Computed values

In the lab, Te (hexagonal, P3121) shows a work function of 4.95 eV. Within DFT (PBE), a Te-I(0001) slab (17.9 Å slab) is found to have a work function Φ of 5.06 eV.
When N4Si3 (amorphous) is measured, the electron affinity is 2 eV. a beta-N₄Si₃(0001) slab (7.3 Å slab) was studied in DFT (r2SCAN), where its electron affinity equals 3.72 eV.
Within DFT (PBEsol), a ZB InP(1 1 0) slab (10.4 Å slab) is found to have a mean NN distance of 2.527 Å, a film thickness measured between the outermost atomic centers of 8.763 Å and a minimum distance between any two atoms of 2.508 Å.
Within B3LYP, a neutral Si interstitial in GeSi5N8 (Pm) (28-atom cell) (remark: doubtful) is found to have a calculated largest Eg near the Fermi energy of 2.316 eV.
Neutral Vac_Al (next to 6 Al and 6 Cu) in Al₂Cu (Cmcm) (supercell of 36 atoms) was studied in DFT (r2SCAN), where its D(E) averaged from about 0.4 eV below to about 0.4 eV above EF equals 0.326 states/eV per atom.
Within DFT (PBEsol), Al₆AsSb₅ (P31m) is found to have a density of 4.158 g/cm3, a mean NN distance of 2.584 Å, a lattice parameter a of 7.430 Å, a c-axis lattice parameter of 7.063 Å, a mean interatomic distance between antimony and its 4 nearest neighbouring atoms of 2.666 Å and a mean interatomic distance between arsenic and its 4 nearest neighbouring atoms of 2.486 Å.
a NbO₄Ti(1 0 0) slab (I4̄m2) (3.9 Å slab) was studied in SevenNet-0 (machine-learned potential), where its surface energy equals 0.58 J/m².
The (110) surface of TiNbSi4 (F222) (4.1 Å film) was studied in DFT (PBEsol), where its mean NN distance equals 2.491 Å, its film thickness measured between the outermost atomic centers equals 2.277 Å and its minimum distance between any two atoms equals 2.449 Å.
Experiment gives the (110) surface of GaSb (F-43m) an electron affinity of 4.06 eV (single crystal, (110) face, photoelectric threshold minus gap). Within rSCAN, a GaSb-I(1 1 0) slab (13.2 Å slab) is found to have an electron affinity of 4.16 eV.
Neutral Vac_Zr (next to 3 C and 3 N) in CN₂Zr₃ (P3̄m1) (supercell of 24 atoms) was studied in DFT (LDA), where its D(E) averaged from about 0.4 eV below to about 0.4 eV above EF equals 0.185 states/eV per atom.
an ordered Ga₀.₅Al₀.₅As(112̄0) slab (P3m1) (6.0 Å slab) was studied in DFT (PBE), where its calculated min. direct gap equals 0.940 eV.
Within PBE+D3(BJ), a sheet of Cd2ZnCl6 (C2/m) (2 layers) is found to have an average electron effective mass of 0.40 m0.
Within DFT (PBEsol), Br_Se (3-fold site) in Ir₃Se₄Te₄ (P1̄) (substituted fraction x = 1/12) is found to have a lattice parameter a of 6.114 Å, a length of lattice vector b of 6.172 Å, a c-axis lattice parameter of 6.249 Å, an average of the 3 shortest interatomic distances from the doping site of 2.758 Å and a ΔV/V (per-atom volumes) of 0.355 %.
Co₂Si₂TiV (Pmn2₁) was studied in DFT (PBE), where its lattice parameter a equals 3.621 Å, its length of lattice vector b equals 6.035 Å, its c-axis lattice parameter equals 6.876 Å, its density equals 6.032 g/cm3, its mean NN distance equals 2.359 Å and its mean interatomic distance between titanium and its 11 nearest neighbouring atoms equals 2.685 Å.
A neutral O vacancy (4-fold site) in LaYO3 (P3m1) (30-atom cell) was studied in DFT (PBE), where its mean outward relaxation of the nearest neighbours around the defect equals 0.000 Å and its maximum host-atom displacement Δr_max equals 0.100 Å.
a FeSi-type CoGe(0 0 1) slab (9.1 Å slab) was studied in PET-OMat-S (machine-learned potential), where its surface energy equals 1.26 J/m².